[hybrid DFT (HSE06)] beta-Ga2O3 [C2/m], Fe on Ga's site next to S on O's site, charge +2, spin 5/2, on the O site with 3 Ga at a mean 1.91 Å and the Ga site with 6 O at a mean 2.00 Å, about C1 symmetry, nucleus: Fe with 5 O at 1.94 to 2.10 Å and 1 S at 2.63 Å, part of the defect and with the most spin (remark: transition-metal guests' couplings missed their lab check; the orbital term is left out, and may be large): ⁵⁷Fe hyperfine principal value of smallest magnitude = -19.3 MHz, ⁵⁷Fe hyperfine coupling constant A_2 (principal values A_1, A_2, A_3 in order of magnitude) = -19.5 MHz, largest-magnitude principal value of the ⁵⁷Fe hyperfine tensor = -19.8 MHz, core contribution to A_iso(⁵⁷Fe) = -29.5 MHz
[hybrid DFT (HSE06)] wurtzite GaN [P63mc], Be on Ga's site next to Fe on Ga's site, charge -1, spin 5/2, about C1 symmetry, nucleus: Fe with 4 N at 1.95 to 1.99 Å, part of the defect and with the most spin (remark: transition-metal guests' couplings missed their lab check; the orbital term is left out, and may be large): ⁵⁷Fe hyperfine principal value of smallest magnitude = -14.9 MHz, ⁵⁷Fe hyperfine coupling constant A_2 (principal values A_1, A_2, A_3 in order of magnitude) = -15.1 MHz, largest-magnitude principal value of the ⁵⁷Fe hyperfine tensor = -15.1 MHz, core contribution to A_iso(⁵⁷Fe) = -27.3 MHz